Calculated properties

With RPBE on r²SCAN geometries, we obtain for Ge impurity in tungsten mononitride (Pm-3m) (chemical-potential range limited by precipitation of the pure elements or by vacancies forming spontaneously, without other compounds as competing phases) (remark: not checked against measurements) an activation energy for interstitial diffusion at equilibrium under W-rich conditions, referenced to the most stable site of 4.61 eV and an activation energy for interstitial diffusion at equilibrium under N-rich conditions, referenced to the most stable site of 4.61 eV.
With RPBE on r²SCAN geometries, we obtain for dissolved Na in ZrC (Fm-3m) (rich limits set by the pure elements or spontaneous vacancies, ignoring other compounds) (remark: not checked against measurements) an activation energy for interstitial diffusion at equilibrium under Zr-rich conditions, referenced to the most stable site of 3.11 eV and an activation energy for interstitial diffusion at equilibrium under C-rich conditions, referenced to the most stable site of 3.99 eV.
Calculations on Au impurity in tantalum(III) nitride (P-6m2) (chemical-potential range limited by precipitation of the pure elements or by vacancies forming spontaneously, without other compounds as competing phases) with optB86b-vdW on r²SCAN geometries (remark: not checked against measurements) yield an activation energy for interstitial diffusion at equilibrium under Ta-rich conditions, referenced to the most stable site of 10.75 eV and an activation energy for interstitial diffusion at equilibrium under N-rich conditions, referenced to the most stable site of 13.42 eV.
Calculations on Os impurity in tungsten silicide (I4/mmm) (chemical-potential range limited by precipitation of the pure elements or by vacancies forming spontaneously, without other compounds as competing phases) with PBEsol on r²SCAN geometries (remark: not checked against measurements; may not be converged with the cell's size; this route is in doubt) yield an activation energy for interstitial diffusion at equilibrium under W-rich conditions, referenced to the most stable site of 8.27 eV and an activation energy for interstitial diffusion at equilibrium under Si-rich conditions, referenced to the most stable site of 9.61 eV.